Computed values

## monoclinic GeSi3 (C2/m, monoclinic), pressure: 1 GPa
Tersoff (force field) results
frequency of the lowest Γ-point optical mode (negative values denote imaginary frequencies): 142.4 cm⁻¹

## rhombohedral Al2In3P5 (R3m, rhombohedral)
DFT-PBE results
frequency of the lowest Γ-point optical mode (negative values denote imaginary frequencies): 42.32 cm⁻¹

## SiSn (P63mc), +1% biaxial strain in the (0001) plane, other dimensions held
DFT-PBE results
frequency of the lowest Γ-point optical mode (negative values denote imaginary frequencies): 45.77 cm⁻¹

## tetragonal CuTa (P4/nmm, tetragonal)
PET-MAD-S 1.6 (machine-learned potential) results
frequency of the lowest Γ-point optical mode (negative values denote imaginary frequencies): 116.6 cm⁻¹

## tetragonal CaI4Li2 (P-42m, tetragonal)
DFT-PBE results
frequency of the lowest Γ-point optical mode (negative values denote imaginary frequencies): 33.36 cm⁻¹

## tetragonal GaInN2 (P-4m2, tetragonal), -0.5% equibiaxial strain in (001)
PET-OMAD-S (machine-learned potential) results
frequency of the lowest Γ-point optical mode (negative values denote imaginary frequencies): 138.0 cm⁻¹

## Mn4SnN4 (P-43m)
PET-OMat-S (machine-learned potential) results
frequency of the lowest Γ-point optical mode (negative values denote imaginary frequencies): 66.76 cm⁻¹

## monoclinic InN4ScY2 (P2/m, monoclinic), -1.5% equibiaxial strain in (010)
DFT-PBEsol results
frequency of the lowest Γ-point optical mode (negative values denote imaginary frequencies): 114.7 cm⁻¹

## tetragonal AlBN2 (P-4m2, tetragonal), -1% equibiaxial strain in (100)
DFT-PBE results
frequency of the lowest Γ-point optical mode (negative values denote imaginary frequencies): 427.5 cm⁻¹
direction-averaged optical dielectric constant: 4.795
n_avg (long-wavelength limit, mean over directions): 2.190

## tetragonal AlBaLaO4 (I4mm, tetragonal)
DFT-PBEsol results
frequency of the lowest Γ-point optical mode (negative values denote imaginary frequencies): 102.9 cm⁻¹
direction-averaged optical dielectric constant: 4.608
n_avg (long-wavelength limit, mean over directions): 2.147
double refraction (n_e − n_o): 0.027

## hexagonal Ag6CSe (P-6m2, hexagonal)
PET-MAD-S 1.6 (machine-learned potential) results
frequency of the lowest Γ-point optical mode (negative values denote imaginary frequencies): -198.8 cm⁻¹

## LuCrO3 (Pnma), at 6 GPa
PET-OMat-S+D3(BJ) (machine-learned potential) results
remark: not the ground state
frequency of the lowest Γ-point optical mode (negative values denote imaginary frequencies): 80.15 cm⁻¹

## tetragonal S2TeZn3 (I-4m2, tetragonal)
r2SCAN+D3(BJ) results
frequency of the lowest Γ-point optical mode (negative values denote imaginary frequencies): 62.44 cm⁻¹

## trigonal Ge3Si (P-3m1, trigonal), under biaxial strain of +2% in the (11-20) plane, other dimensions fixed
GFN1-xTB (tight binding) results
frequency of the lowest Γ-point optical mode (negative values denote imaginary frequencies): 45.25 cm⁻¹

## tetragonal AgAsGe (P42/mmc, tetragonal)
DFT-PBEsol results
frequency of the lowest Γ-point optical mode (negative values denote imaginary frequencies): -67.33 cm⁻¹

## monoclinic C4Ge4Nb3Si5 (Pm, monoclinic)
PET-OMat-S (machine-learned potential) results
frequency of the lowest Γ-point optical mode (negative values denote imaginary frequencies): -26.58 cm⁻¹

## rhombohedral AlN2Y (R-3m, rhombohedral)
TPSS results
frequency of the lowest Γ-point optical mode (negative values denote imaginary frequencies): 162.8 cm⁻¹

## cubic Ge3Si5 (P-43m, cubic), pressure: 1 GPa
PET-MAD-S 1.6 (machine-learned potential) results
frequency of the lowest Γ-point optical mode (negative values denote imaginary frequencies): 110.0 cm⁻¹

## hexagonal close-packed Ru, under biaxial strain of -2.4% in the (10-10) plane, other dimensions fixed
GFN1-xTB (tight binding) results
frequency of the lowest Γ-point optical mode (negative values denote imaginary frequencies): 177.7 cm⁻¹

## 2H-SZn
DFT-PBEsol results
frequency of the lowest Γ-point optical mode (negative values denote imaginary frequencies): 65.13 cm⁻¹
direction-averaged optical dielectric constant: 5.990
expt.: SZn (SZn type): electronic permittivity 5.07

## CdI2-type HfSe2
PBE+D3(BJ) results
frequency of the lowest Γ-point optical mode (negative values denote imaginary frequencies): 94.57 cm⁻¹

## monoclinic Lu2NbO8Ta (C2, monoclinic)
MACE-MPA-0 (machine-learned potential) results
frequency of the lowest Γ-point optical mode (negative values denote imaginary frequencies): 99.87 cm⁻¹

## wurtzite InN (P63mc, hexagonal)
PET-OMat-S (machine-learned potential) results
frequency of the lowest Γ-point optical mode (negative values denote imaginary frequencies): 87.54 cm⁻¹

## cubic Ca3F3N (Pm-3m, cubic)
DFT-PBEsol results
frequency of the lowest Γ-point optical mode (negative values denote imaginary frequencies): 140.6 cm⁻¹